First-principles data

With r²SCAN + Boltzmann transport with a constant mean free path, we obtain for tetragonal NaSn5 [No. 113] (r2SCAN structure) (remark: this method missed its lab check; so anisotropic that a polycrystal's value can lie far from the mean) a 295 K ordinary Hall coeff. (low field, B along a, − for electrons, + for holes) of -30.4 ×10⁻¹⁰ m³/C, a weak-field ordinary Hall constant at 295 K for a c-axis field (positive if hole-like) of -0.932 ×10⁻¹⁰ m³/C and a direction-averaged ordinary low-field Hall coefficient RH at 295 K (negative for electrons) of -20.6 ×10⁻¹⁰ m³/C.